First-principles data

formula	space group	functional	remark	theoretical band gap [eV]
SmOF	Pnma	DFT-HSE06	4f levels left out	6.7
Sr8Bi5As	I-4	DFT-HSE06	-	0.0